First-principles data

LiCo2 (P63/mmc), neutral V_Co (site 1 of 2), 36-atom cell
functional: PBEsol
density of states within about 0.4 eV of the Fermi level: 0.986 states/eV per atom
spin polarisation near the Fermi level: -57.47 %
net spin moment of the cell: 34.34 μB
largest spin moment on one atom: 1.764 μB

AlBNP (R3m), neutral N vacancy, 28-atom cell, from the pure elements
functional: LDA
remark: doubtful: it includes the strain energy of another functional's geometry
defect formation energy: 5.35 eV

Sc3AlInN5 (Cmcm)
functional: PBEsol
remark: doubtful
hole mass (harmonic mean over directions): 0.495 m_e

HfSnSi2O8 (I-4m2)
functional: PBEsol
mean electronic relative permittivity: 3.975
long-wavelength refractive index (mean over directions): 1.994
birefringence (extraordinary less ordinary index): 0.036

PtPdSi2 (Pmn21), (100) surface, 3.6 Å film
functional: PBE
surface energy: 1.13 J/m2

MnMoO4 (P2/c), (001) surface, 4.7 Å film
functional: r2SCAN
remark: not the ground state
ionization energy: 5.04 eV

chalcopyrite cadmium silicon diarsenide, (110) surface, 6.3 Å film
functional: PBE
mean distance to the nearest neighbour: 2.424 Å
distance between the film's outermost nuclei: 5.139 Å
shortest distance between two atoms: 2.279 Å

GST-124 (GeSb2Te4) (R-3m), (10-11) surface, 3.7 Å film
functional: PW91
density of states within about 0.2 eV of the Fermi level: 0.501 states/eV per atom

A-type scandium sesquioxide, (0001) surface, 16.6 Å film
functional: rigid-ion Morse (force field)
surface energy: 0.53 J/m2

In2AlAs2Sb (P3m1)
functional: LDA
calculated gap between filled and empty levels: 0.000 eV

cesium strontium chloride (CsSrCl3) (Cmcm), (110) surface, 12.4 Å film
functional: PBE+D3
ionization energy: 6.46 eV

SnGeSeTe (P4mm), (110) surface, 5.9 Å film
functional: TPSS
remark: doubtful: it includes the strain energy of another functional's geometry
surface energy: 0.09 J/m2

Zr3C2N (P-31m)
functional: r2SCAN
density of states within about 0.4 eV of the Fermi level: 0.291 states/eV per atom

Hg2ZnCdTe4 (I-42m)
functional: PBE
volume: 34.5 Å³/atom

Mg2ZnO3 (P21/m), neutral O vacancy (next to 5 Mg and 1 Zn), 24-atom cell
functional: PBEsol
mean outward shift of the defect site's first shell of neighbours: -0.019 Å
largest shift of a host atom: 0.486 Å

NbSi2 (P3212), neutral N interstitial, 27-atom cell
functional: PBE
density of states within about 0.4 eV of the Fermi level: 0.303 states/eV per atom